{"formula": "ordered As2Te1.5S1.5", "sg": "Cm", "xc": "r2SCAN-L", "theoretical E_g^dir [eV]": 0.838}
{"formula": "caesium hexafluorobromate", "sg": "R-3m", "case": "-1.5% [0001] uniaxial strain", "xc": "DD-PBE0", "theoretical E_g^dir [eV]": 7.758}
{"formula": "C2H6Se6", "sg": "P21/c", "xc": "PBE0", "theoretical E_g^dir [eV]": 2.070}
{"formula": "Cs3K2AgSb2", "sg": "R-3m", "xc": "GW (G0W0@r2SCAN)", "theoretical E_g^dir [eV]": 2.253}